With r²SCAN+rVV10, we obtain for one adsorbed Mn atom on a (111)-oriented Ag substrate compressed by 1.5% along both in-plane directions a shortest distance to an Ag atom at the transition state of the lowest-barrier hop of 2.61 Å, an adatom z coordinate at the saddle point of the easiest hop, with the clean surface's topmost atom at z = 0 of 2.05 Å, a q_Bader at the saddle point of the easiest hop of 0.56 e and an absolute Hirshfeld spin moment of the adatom at the saddle point of the easiest hop of 5.07 Bohr magnetons.